According to harmonic transition-state theory on rev-vdW-DF2, the reaction Ru(Me-amd)(CO)* → Ru(CO)* + Me-amd* on Ru(0001) precovered with 9.8 O per nm² (1.02 nm² cell, Me-amd: N,N'-dimethylacetamidinate) (remark: this method missed its lab check on clean surfaces' barriers; DFT didn't follow the whole path) has a log10 k_fwd (s⁻¹) at 200 °C of -1.2, a log10 k_fwd (s⁻¹) at 300 °C of 0.8, a log10 k_fwd (s⁻¹) at 400 °C of 2.3 and a log10 of the reverse rate constant in s⁻¹ at 300 °C, per site at unit coverages of 3.5. According to harmonic transition-state theory on optB88-vdW//rev-vdW-DF2, the reaction C2H4* → 2 CH2* on Rh(111) (remark: the same calculation in rev-vdW-DF2 missed its lab check on barriers) has a log10 k_fwd (s⁻¹) at 200 °C of -0.6, a log10 k_fwd (s⁻¹) at 300 °C of 1.7, a log10 k_fwd (s⁻¹) at 400 °C of 3.4, a log10 of the reverse rate constant in s⁻¹ at 300 °C, per site at unit coverages of 4.2 and a log10 of the reaction probability per incident gas molecule at 300 °C of -3.9. According to harmonic transition-state theory on RPBE//rev-vdW-DF2, Br–H bond cleavage in adsorbed HBr on Mo(111), leaving Br* and H* (remark: the saddle is mainly another motion than the bond's breaking) has a log10 k_fwd (s⁻¹) at 200 °C of 12.8, a log10 k_fwd (s⁻¹) at 300 °C of 12.9, a log10 k_fwd (s⁻¹) at 400 °C of 12.9, a log10 of the reverse rate constant in s⁻¹ at 300 °C, per site at unit coverages of -7.5 and a log10 of the reaction probability per incident gas molecule at 300 °C of -1.5. At the harmonic transition-state theory on rev-vdW-DF2 level, the reaction Ir(EtCp)* + O* → Ir(cyclo[C(CHCH3)CHCHCHCH])* + OH* on Ir(211) (remark: this method missed its lab check on barriers) shows a log10 of the forward rate constant in site⁻¹ s⁻¹ at 200 °C and unit coverages of 1.5, a log10 of the forward rate constant in site⁻¹ s⁻¹ at 300 °C and unit coverages of 3.7, a log10 of the forward rate constant in site⁻¹ s⁻¹ at 400 °C and unit coverages of 5.2 and a log10 of the reverse rate constant in s⁻¹ at 300 °C, per site at unit coverages of -1.4.